DFT results

Rh–O bond cleavage in adsorbed RhO on Rh(100), leaving Rh* and O* | rev-vdW-DF2 (remark: this method puts whole depositions too far uphill) | reaction energy (each species adsorbed separately) -0.13 eV
hydroxylated α-cristobalite SiO$_{2}$(101) (single silanols, 4.9 OH/nm²), band of the rock of CH3 bonded to Si (the highest in wavenumber of 3 such; 3 modes per cell) at the reacting site before the step O-SiMe3* + Al2Me6 → O-Al2Me5* + SiMe4 (earlier: SiMe3(NMe2) binds at O-H and loses NMe2 as HNMe2), cell area 1.6 nm² | DFT-PBEsol (remark: not checked against measurements) | infrared intensity (per cell, field normal to the surface) 32 km/mol
4H-SiC (space group #186), complex of vanadium incorporated on the silicon sublattice and a native carbon interstitial, 4H polytype, charge +1, spin 1, on the quasi-cubic site of Si, about C3v symmetry, nucleus: Si with 4 C at 1.85 to 1.96 Å and 1 V at 2.58 Å, 2.58 Å from the atom with the most spin, mean of 3 alike | DFT-HSE06 (remark: the ground state is unsure; the isotropic part lacks core polarization) | isotropic ²⁹Si hyperfine coupling a -10.2 MHz | axial ²⁹Si hyperfine coupling b (A∥ = a + 2b) -1.52 MHz
Mn adatom at a close-packed Au(100) step | r2SCAN+rVV10 | distance to the nearest Au atom (at the step's foot) 2.63 Å | Bader charge (at the step's foot) 0.98 e | magnitude of its Hirshfeld spin moment (at the step's foot) 4.65 μB
bare tetragonal SrTiO3(001), SrO-ended, ordered monolayer of the sulfonic acid C6H6O3S (R-SO3H → RSO3* + H*, R = phenyl, H* on a surface anion), packing density 4.95 molecules/nm², 3 per supercell | BEEF-vdW on rev-vdW-DF2 geometries (remark: this kind of calculation missed its lab check; such changes were mostly too negative; includes a rearrangement of the surface) | change in work function on coating (the step in the vacuum level, with no band bending) 1.41 eV
clean GaAs(110) surface, C atom (bonded to 2 H, O and C; one of 4 alike) of intact adsorbed Si(OEt)4, 0.74 nm⁻² coverage | r2SCAN+rVV10 | bond length C-H 1.09 Å | bond length C-O 1.47 Å | bond length C-C 1.51 Å | height above the adsorbate-free surface's top heavy atom 1.8 Å
hydroxylated rutile SnO2(110), with 4.7 terminal OH and 4.7 bridging OH per nm², reaction O-Sn(tBu)(NMe2)2* + H2O → O-Sn(tBu)(NMe2)(OH)* + HNMe2 (co-reactant's ligand exchange; following O-H* + Sn(tBu)(NMe2)3 → O-Sn(tBu)(NMe2)2* + HNMe2; the grafted Sn is bonded to one O of the surface), 1.29 nm² cell | RPBE//r2SCAN+rVV10 (remark: r2SCAN+rVV10 missed its lab check on barriers; a lower path may exist; other bonds change too; sensitive to the slab's thickness) | reverse barrier (from the adsorbed products) 0.62 eV | overall barrier (largest rise from any state to a later one, desorption included) 0.57 eV
Si$_{0.5}$Ge$_{0.5}$(100) surface with OH bound to the Si atom and H to the Ge atom of each dimer, on alternating sides of the row, Hf atom (bonded to 4 Cl, and to O of the surface) of intact adsorbed HfCl4, 0.82 nm⁻² coverage | r2SCAN+rVV10 (remark: one random arrangement of the alloy) | shortest bond length Hf-Cl 2.32 Å | longest bond length Hf-Cl 2.36 Å | bond length Hf-O (to the surface) 2.26 Å | height above the adsorbate-free surface's top heavy atom 1.8 Å